First-principles data

r2SCAN+rVV10 predicts that AuCuSe2 (space group C2/m) has a mean atoms-in-molecules (AIM) basin volume for Cu of 12.9 Å³, a mean atoms-in-molecules (AIM) basin volume for Au of 23.6 Å³ and a mean atoms-in-molecules (AIM) basin volume for Se of 22.9 Å³.

r2SCAN gives Cu2Pd3Sc (space group Cmmm) a mean atoms-in-molecules (AIM) basin volume for Sc of 9.7 Å³, a mean atoms-in-molecules (AIM) basin volume for Pd of 17.8 Å³ and a mean atoms-in-molecules (AIM) basin volume for Cu of 12.0 Å³.

r2SCAN+U predicts that Na3Np4O12 (space group R-3) has a mean atoms-in-molecules (AIM) basin volume for Na of 8.6 Å³, a mean atoms-in-molecules (AIM) basin volume for Np of 15.4 Å³ and a mean atoms-in-molecules (AIM) basin volume for O of 15.8 Å³.

r2SCAN+rVV10 predicts that Bi2La4N (space group P21/m) has a mean atoms-in-molecules (AIM) basin volume for La of 27.5 Å³, a mean atoms-in-molecules (AIM) basin volume for Bi of 47.5 Å³ and a mean atoms-in-molecules (AIM) basin volume for N of 15.8 Å³.